Computed values

r2SCAN ΔSCF gives a Zn atom (neighbours O at 1.94, 1.97 and 2.00 Å; H at 1.63 Å; nearest metal Zn at 2.83 Å; 1.63 Å from the defect) at interstitial H (charge -1; as H on metal; nearest metals Zn at 1.6 Å, In at 2.1 Å, Zn at 2.6 Å, Zn at 2.7 Å and Zn at 3.1 Å) in amorphous In-Ga-Zn oxide (In:Ga:Zn = 3:1:2) (remark: not checked against measurements; a learned potential made the glass; usually not the lowest form at this charge; without the cell's charged background, about 0.2 eV higher per unit of positive charge) a Zn 2p BE shift vs. mean Zn BE of the defect-free film of -0.12 eV.

HSE06 ΔSCF on r2SCAN geometries predicts that a Zn atom (neighbours O at 1.85, 1.88 and 1.95 Å; nearest metal Zn at 2.90 Å; 2.43 Å from the defect) at an O vacancy (charge +2; the missing O was bonded to 2 In and 2 Zn; nearest metals In at 2.2 Å, Zn at 2.3 Å, Zn at 2.4 Å, In at 2.6 Å and Zn at 3.4 Å) in amorphous In-Zn mixed oxide with a molar In-to-Zn ratio of 1:2 (remark: not checked against measurements; a learned potential made the glass; includes a lasting rearrangement of the glass; without the cell's charged background, about 0.2 eV higher per unit of positive charge) has a Zn 2p BE shift vs. mean Zn BE of the defect-free film of 1.16 eV.

LAK ΔSCF on r2SCAN geometries gives a Zn atom (neighbours O at 1.91, 1.96 and 1.99 Å; H at 1.69 Å; nearest metal Zn at 2.87 Å; 1.69 Å from the defect) at interstitial H (charge -1; as H on metal; nearest metals Zn at 1.7 Å, Zn at 1.7 Å, Zn at 2.7 Å, In at 2.9 Å and Zn at 3.0 Å) in a-In–Ga–Zn–O with cation ratio In:Ga:Zn = 1:1:2 (remark: not checked against measurements; a learned potential made the glass; usually not the lowest form at this charge; without the cell's charged background, about 0.2 eV higher per unit of positive charge) a Zn 2p BE shift vs. mean Zn BE of the defect-free film of -0.12 eV.

r2SCAN ΔSCF gives a Zn atom (neighbours O at 1.98, 2.04 and 2.09 Å; H at 1.68 Å; nearest metal Zn at 2.98 Å; 1.6 Å from the defect) at an O vacancy holding one H (charge +1; as H on metal; the missing O was bonded to 2 Ga and 2 Zn; nearest metals Zn at 1.6 Å, Zn at 1.9 Å, Ga at 3.1 Å, Zn at 3.1 Å and Ga at 3.2 Å) in amorphous Ga-Zn mixed oxide with a molar Ga-to-Zn ratio of 1:1 (remark: not checked against measurements; a learned potential made the glass; includes a lasting rearrangement of the glass; without the cell's charged background, about 0.2 eV higher per unit of positive charge) a Zn 2p BE shift vs. mean Zn BE of the defect-free film of 0.29 eV.

r2SCAN ΔSCF gives a Zn atom (neighbours O at 1.89, 1.91 and 1.93 Å; nearest metal In at 3.22 Å; 3.29 Å from the defect) at interstitial H (charge +1; as a hydroxyl; nearest metals Zn at 2.4 Å, Ga at 2.5 Å, Zn at 2.7 Å, Zn at 3.3 Å and Zn at 3.3 Å) in a-InGaZnO4 at a low density of 4.75 g/cm³ (remark: not checked against measurements; a learned potential made the glass; includes a lasting rearrangement of the glass; without the cell's charged background, about 0.2 eV higher per unit of positive charge) a Zn 2p BE shift vs. mean Zn BE of the defect-free film of 0.32 eV.

r2SCAN ΔSCF gives a Zn atom (neighbours O at 1.95, 2.03 and 2.05 Å; H at 1.65 Å; nearest metal Zn at 2.97 Å; 1.65 Å from the defect) at an O vacancy holding one H (charge +1; as H on metal; the missing O was bonded to 1 In, 1 Ga and 1 Zn; nearest metals Zn at 1.7 Å, In at 2.1 Å, Ga at 2.5 Å, Ga at 3.0 Å and Zn at 3.6 Å) in amorphous In-Ga-Zn oxide (In:Ga:Zn = 2:1:1) (remark: not checked against measurements; a learned potential made the glass; includes a lasting rearrangement of the glass; without the cell's charged background, about 0.2 eV higher per unit of positive charge) a Zn 2p BE shift vs. mean Zn BE of the defect-free film of 0.32 eV.

HSE06 ΔSCF on r2SCAN geometries gives a Zn atom (neighbours O at 1.93, 1.99 and 2.09 Å; H at 1.72 Å; nearest metal Zn at 2.71 Å; 1.72 Å from the defect) at interstitial H (charge -1; as H on metal; nearest metals Zn at 1.7 Å, Zn at 1.8 Å, Zn at 1.9 Å, Ga at 3.1 Å and Ga at 3.5 Å) in amorphous Ga-Zn oxide (Ga:Zn = 2:1) (remark: not checked against measurements; a learned potential made the glass; usually not the lowest form at this charge; includes a lasting rearrangement of the glass; without the cell's charged background, about 0.2 eV higher per unit of positive charge) a Zn 2p BE shift vs. mean Zn BE of the defect-free film of 0.07 eV.

r2SCAN ΔSCF predicts that a Zn atom (neighbours O at 1.98, 2.00 and 2.12 Å; H at 1.60 Å; nearest metal Ga at 2.85 Å; 1.6 Å from the defect) at an O vacancy holding one H (charge +1; as H on metal; the missing O was bonded to 2 In, 1 Ga and 1 Zn; nearest metals Zn at 1.9 Å, In at 2.2 Å, Ga at 2.4 Å, In at 2.6 Å and Zn at 3.1 Å) in a-In–Ga–Zn–O with cation ratio In:Ga:Zn = 2:1:2 (remark: not checked against measurements; a learned potential made the glass; without the cell's charged background, about 0.2 eV higher per unit of positive charge) has a Zn 2p BE shift vs. mean Zn BE of the defect-free film of 0.65 eV.

PBEsol ΔSCF on r2SCAN geometries gives the In_Si–Zn_Si pair in Si (charge -1, atom: Zn with 3 Si at 2.32 Å and 1 In at 2.85 Å, part of the defect) (remark: such values missed their lab check, which had only other elements; one k-point can split like atoms by about 0.3 eV; less sure, as charge may have moved towards the hole) a Zn 2p core-level shift with respect to Zn_Si in the -2 charge state of 0.87 eV.

HSE06 ΔSCF on r2SCAN geometries gives a Zn atom (with a share of the trapped electrons; neighbours O at 1.96, 2.02 and 2.13 Å; nearest metal Zn at 2.54 Å; 1.44 Å from the defect) at an O vacancy (charge 0; the missing O was bonded to 1 In and 3 Zn; nearest metals Zn at 1.4 Å, Zn at 1.8 Å, In at 2.0 Å, Zn at 2.5 Å and Zn at 3.1 Å) in amorphous In-Zn mixed oxide with a molar In-to-Zn ratio of 1:3 (remark: not checked against measurements; a learned potential made the glass; the structure isn't a minimum in HSE06) a Zn 2p BE shift vs. mean Zn BE of the defect-free film of -0.02 eV.

PBEsol ΔSCF on HSE06 geometries predicts that a Zn atom (bonded to 4 O at 1.91 to 2.12 Å; 4.7 Å into the amorphous InGa3Zn2O8 from the interface) in a stack of a-Al2O3-coated a-InGa3Zn2O8 (remark: atoms' shifts narrowly missed their lab check; one small model of the interface) has a Zn 2p binding energy shift relative to the average inside the amorphous InGa3Zn2O8 of -0.33 eV, an initial-state contribution to the Zn 2p core-level shift relative to the mean line inside the amorphous InGa3Zn2O8 of -0.37 eV and a final-state term of ΔE_B(Zn 2p) relative to the mean line inside the a-InGa3Zn2O8 of 0.04 eV.

HSE06 ΔSCF on r2SCAN geometries predicts that a Zn atom (neighbours O at 1.87, 1.96, 1.99 and 2.13 Å; nearest metal Zn at 3.12 Å) in a-In–Ga–Zn–O with cation ratio In:Ga:Zn = 4:2:3 (defect-free quenched configuration #6) (remark: not checked against measurements; a learned potential made the glass) has a Zn 2p BE shift vs. mean Zn BE of the defect-free film of 0.26 eV.

PBEsol ΔSCF on HSE06 geometries gives a Zn atom (bonded to 3 O at 1.95 to 2.07 Å; 2.0 Å from the defect's centre; 1.1 Å into the amorphous InGaZn4O7 from the interface) at N on O's site with added H (charge 0; 1.7 Å into the amorphous InGaZn4O7 from the interface) in a stack of amorphous Al2O3 on amorphous InGaZn4O7 (remark: atoms' shifts narrowly missed their lab check; one small model of the interface; a lower structure may be missing) a Zn 2p core-level shift with respect to the mean binding energy in the interior of a-InGaZn4O7 without the defect of 0.30 eV, an initial-state term of the Zn 2p XPS chemical shift, measured from the mean peak position within the amorphous InGaZn4O7 layer of the model without the defect of 0.14 eV and a final-state contribution to the Zn 2p core-level shift relative to the mean line inside defect-free amorphous InGaZn4O7 of 0.16 eV.

LAK ΔSCF on r2SCAN geometries predicts that a Zn atom (neighbours O at 1.97, 1.98 and 2.00 Å; H at 1.66 Å; nearest metal Zn at 2.99 Å; 1.66 Å from the defect) at interstitial H (charge -1; as H on metal; nearest metals Zn at 1.7 Å, Zn at 1.7 Å, Ga at 2.8 Å, Zn at 3.0 Å and In at 3.1 Å) in a-In–Ga–Zn–O with cation ratio In:Ga:Zn = 5:1:6 (remark: not checked against measurements; a learned potential made the glass; usually not the lowest form at this charge; without the cell's charged background, about 0.2 eV higher per unit of positive charge) has a Zn 2p BE shift vs. mean Zn BE of the defect-free film of 0.06 eV.

PBEsol ΔSCF on HSE06 geometries gives a Zn atom (bonded to 5 O at 2.04 to 2.17 Å; 1.7 Å into the amorphous HfO2 from the interface) in a stack of a-HfO2-coated a-InGaZn4O7 (remark: atoms' shifts narrowly missed their lab check; one small model of the interface; includes this model's interface dipole) a Zn 2p binding energy shift relative to the average inside the amorphous InGaZn4O7 of -0.14 eV, an initial-state contribution to the Zn 2p core-level shift relative to the mean line inside the amorphous InGaZn4O7 of -0.28 eV and a final-state term of ΔE_B(Zn 2p) relative to the mean line inside the a-InGaZn4O7 of 0.14 eV.

r2SCAN ΔSCF gives a metal with a share of the trapped electrons at an O vacancy holding one H (charge -1; with two electrons trapped on metals) in amorphous Ga-Zn mixed oxide with a molar Ga-to-Zn ratio of 1:2 (remark: not checked against measurements; a learned potential made the glass; without the cell's charged background, about 0.2 eV higher per unit of positive charge; some sites may ionize in a larger cell; some sites include a lasting rearrangement of the glass; most sites are probably less stable than at charge +1) a Zn 2p BE shift vs. the defect-free film's Zn mean (average of 6 Zn sites) of -0.09 eV, a Zn 2p binding energy minus its mean value in the defect-free film (minimum over 6 Zn sites) of -0.61 eV and a highest zinc 2p binding-energy shift among the 6 sites occupied by zinc, with that element's mean in the defect-free film taken as zero of 0.53 eV.